First-principles data

| Formula | Symmetry | Theory | Result |
|---|---|---|---|
| Nb-Pd compound NbPd<sub>2</sub> | Immm | DFT (PBEsol) | volume 15 Å³/atom |
| Al4B3P3As4 | R3m | SCAN | hole mass (harmonic mean over directions) 0.297 m_e |